BaCaAg2 (space group P4/mmm) by r²SCAN → plasma frequency ω_p 4.35 eV, rms electron group velocity at E_F 5.49 ×10⁵ m/s, figure of merit ρ_0λ 15.4 ×10⁻¹⁶ Ω m², plasma frequency along the direction where it is lowest 4.27 eV, ω_p,max 4.48 eV, ρλ product along the best axis 15.2 ×10⁻¹⁶ Ω m²
tetragonal trizinc diantimonide (space group P-42_1m) by r²SCAN → Zn 3d PDOS at E_F (states/eV/Zn atom) 0.002, Sb 5s PDOS at E_F (states/eV/Sb atom) 0.002, Sb 5p PDOS at E_F (states/eV/Sb atom) 0.064
NdCrTeO6 (space group P-31c) by r2SCAN+U → net magnetic moment excluding 4f moments 0.00 μB per formula unit
orthorhombic La3Rh2Ge3 (space group Cmcm) by r²SCAN → elastic constant C11 132 GPa, elastic constant C12 58.9 GPa, elastic constant C13 70.1 GPa, elastic constant C22 96.0 GPa, elastic constant C23 51.7 GPa, elastic constant C33 130 GPa
orthorhombic Ba2GaAsTe5 (space group Pnma) by r2SCAN+rVV10 → bulk modulus B 26 GPa
ScMgZr6 (space group Amm2) by r²SCAN → plasma frequency ω_p 2.16 eV, rms electron group velocity at E_F 2.15 ×10⁵ m/s, figure of merit ρ_0λ 24.8 ×10⁻¹⁶ Ω m², plasma frequency along the direction where it is lowest 1.87 eV, ω_p,max 2.46 eV, ρλ product along the best axis 19.6 ×10⁻¹⁶ Ω m²
tetragonal Ca2CoCuN (space group P4/mmm) by r²SCAN → Ca 3d PDOS at E_F (states/eV/Ca atom) 0.42, Co 3d PDOS at E_F (states/eV/Co atom) 0.52, Cu 3d PDOS at E_F (states/eV/Cu atom) 0.041, N 2p PDOS at E_F (states/eV/N atom) 0.097
orthorhombic CsCeHgS3 (space group Cmcm) by r2SCAN+rVV10 → formation enthalpy -1.52 eV atom⁻¹
monoclinic Y6RuIn3 (space group P2_1/m), 99Ru Mössbauer spectrum by r²SCAN → isomer shift (IS) at the Ru site relative to Ru metal -0.04 mm/s, Ru Mössbauer quadrupole coupling constant e²qQ -0.60 mm/s, main component V_zz of the EFG tensor at Ru -7.74 ×10²¹ V/m², electric field gradient asymmetry η at the ruthenium nucleus 0.32
monoclinic InGa2Sb3 (space group Cc) by r2SCAN+rVV10 shifted to the HSE06 gap → refractive index (589 nm, 10° from c) 4.98, n (λ = 589 nm, E at 30° to a) 5.06, refractive index n_b at 589 nm 5.13
monoclinic SrPdGa (space group P2_1/c) by r²SCAN → absorption cross section per unit volume of a small sphere in water from 400 to 700 nm 26 μm²/μm³, absorption cross section per unit volume of a small sphere in water from 700 to 1350 nm 5.9 μm²/μm³
tetragonal CaNiGe (space group I4_1md) by r²SCAN → ρλ along the worst axis 26.0 ×10⁻¹⁶ Ω m²
cubic Ba2LaReO6 (space group Fm-3m) by r²SCAN → Ba 5p PDOS per atom integrated over occupied states 5.9, mean energy of the filled barium 5p states measured from the Fermi level -13.72 eV, La 5d PDOS per atom integrated over occupied states 1.4, mean energy of the filled lanthanum 5d states measured from the Fermi level -4.71 eV, La 4f PDOS per atom integrated over occupied states 0.3, mean energy of the filled lanthanum 4f states measured from the Fermi level -3.83 eV
LaAgZnAs2 (space group P3m1) by r²SCAN → E above hull 23 meV atom⁻¹, cohesive energy 3.62 eV atom⁻¹, mass density 6.72 g/cc
ScHf4In5 (space group P4/mmm) by r²SCAN → Sc 3d PDOS per atom integrated over occupied states 1.9, mean energy of the filled scandium 3d states measured from the Fermi level -1.40 eV, Hf 5d PDOS per atom integrated over occupied states 3.1, mean energy of the filled hafnium 5d states measured from the Fermi level -1.79 eV, In 5s PDOS per atom integrated over occupied states 1.0, mean energy of the filled indium 5s states measured from the Fermi level -6.28 eV
monoclinic NaSr2RuO6 (space group P2_1/c) by r²SCAN → magnetization M 0.10 μB/atom
orthorhombic Ag14ZnSb (space group Amm2) by r²SCAN → Ag–Ag nearest-neighbor distance 2.87 Å, closest Ag–Zn contact distance 2.88 Å, closest Ag–Sb contact distance 2.92 Å
AuRh2Se4 (space group Fd-3m) by r²SCAN → Au 5d PDOS at E_F (states/eV/Au atom) 0.41, Rh 4d PDOS at E_F (states/eV/Rh atom) 0.57, Se 4p PDOS at E_F (states/eV/Se atom) 0.66
monoclinic palladium pyrophosphate (space group C2/c) by r²SCAN → rate of change of the band gap with pressure 26.7 meV/GPa, calculated bandgap volume deformation potential α_V -1.39 eV, calculated direct band gap deformation potential ∂E_g,dir/∂ln V -1.03 eV, bulk modulus 52.1 GPa
orthorhombic titanium trifluoride (space group Cmmm) by r2SCAN+U → formation enthalpy -3.66 eV atom⁻¹; vs experiment: TiF3 (R-3c): formation enthalpy = -1435.5 kJ/mol, or -3.7195 eV/atom (298.15 K)
orthorhombic ordered K0.75Na0.25Se (space group Immm) by r2SCAN+rVV10 → formation enthalpy -1.03 eV atom⁻¹
tetragonal Li2AmSiO4 (space group I-42m) by r²SCAN → formation enthalpy -2.76 eV atom⁻¹
tetragonal Y2CuO4 (space group I4/mmm) by HSE06 → max. abs. magnetic moment per Cu atom (within atomic spheres) 0.66 μ_B
Co4RhS8 (space group C2/m) by r²SCAN (remark: metallic, and in good metals electrons carry most of the heat) → K/G 1.92, longitudinal wave velocity 5.60 km s⁻¹, v_t 3.10 km s⁻¹, average acoustic velocity 3.46 km s⁻¹, Debye temp. 413 K, minimum lattice thermal conductivity 1.1 W/mK